Computed values

Ti2GeO6 in P42/mnm by r2SCAN+U+rVV10 => density 4.87 g/cc, E_hull (compound itself excluded from the hull) 25 meV atom⁻¹
NaSbTe2 in R-3m by r2SCAN+rVV10 => bulk modulus B0 34 GPa
RbIn2As2 in C2/m by r2SCAN+rVV10 => calculated E_gap 0.0 eV
Zr5Si3B(10-11) slab in P63/mcm by r2SCAN => vacuum work function 3.2 eV
NaCuNiSnO4 in P2/m by r2SCAN => volume per atom 12 Å^3/atom
BiSb3Te3(0001) slab in R-3m by r2SCAN+rVV10 => specific surface energy 0.2 J m-2
sodium thallide(311) slab in Cmcm by r2SCAN+rVV10 => specific surface energy 0.4 J m-2
Zr4RhSi in P4/mcc by phonons alone in r2SCAN, at 300 K => electron λ_mfp (300 K, r2SCAN, any SOC correction applied) 2.2 nm, r2SCAN electron-phonon resistivity at 300 K, SOC-corrected where applicable 108.39 μΩ-cm
La3AsS6 in Cmc21, temperature: 300, mass of: As, mass: 10.0 by Boltzmann equation in r2SCAN+rVV10, with As's mass set to 10 => r2SCAN Boltzmann-transport lattice thermal conductivity κ_lat at 300 K, averaged over x, y and z, with the mass of one element artificially changed 1.42 W m⁻¹ K⁻¹, r2SCAN Boltzmann-transport lattice thermal conductivity κl along the best-conducting direction at 300 K after mass substitution on one element 1.54 W m⁻¹ K⁻¹, lowest directional κL at 300 K (r2SCAN, phonon BTE, mass of one element altered) 1.33 W m⁻¹ K⁻¹, lattice thermal conductivity anisotropy κ_max/κ_min at 300 K with one element's mass changed (BTE, r2SCAN) 1.16, κ_lat (avg., isotopically pure, 300 K, r2SCAN-BTE, mass of one element modified) 1.43 W m⁻¹ K⁻¹, average frequency-normalised phonon broadening at 300 K from Boltzmann transport in r2SCAN with a modified mass for one element 2.68 %
Sc2InO(010) slab in Cmcm by r2SCAN => specific surface energy 1.0 J m-2
Sr3AsP2 in P-62m by Boltzmann equation in r2SCAN => fraction of the phonon thermal conductivity carried by interband tunneling at 300 K (r2SCAN BTE) 4.57 %, κL,max/κL,min at 300 K (r2SCAN, BTE) 1.04, smallest eigenvalue of the κL tensor at 300 K (r2SCAN-BTE) 3.65 W m⁻¹ K⁻¹, mean ratio of phonon line width to phonon frequency at 300 K (DFT-BTE, r2SCAN) 1.51 %, average lattice thermal conductivity at 300 K from the Boltzmann transport equation with r2SCAN 3.70 W m⁻¹ K⁻¹, r2SCAN orientationally averaged lattice thermal conductivity κ_lat for 20 nm grains at 300 K 1.56 W m⁻¹ K⁻¹
Cu2CoTeO6 in I212121 by r2SCAN+U => modulus of elasticity in shear 63 GPa, elastic modulus 167 GPa
yttrium oxytelluride in C2/c by HSE06 => calculated minimum direct energy gap 2.75 eV, density 5.80 g/cc, E_hull (compound itself excluded from the hull) -105 meV atom⁻¹
La6MoO12 in R-3 by r2SCAN+rVV10 => maximum M2 (longitudinal acoustic mode) 2.84 10⁻¹⁵ s³/kg, maximum Brillouin figure of merit n⁷p²/(ρv) 112.6 10⁻⁹ m² s/kg, mean refractive index change per unit pressure 2.77 10⁻³ per GPa, maximum stress-optic coefficient 7.26 per TPa
Hf2Zr3Ge4 in P21/c by r2SCAN => volume per atom 19 Å^3/atom
chalcopyrite AGSe by r2SCAN => largest eigenvalue of κ_lat (r2SCAN, phonon BTE, T = 300 K) 0.85 W m⁻¹ K⁻¹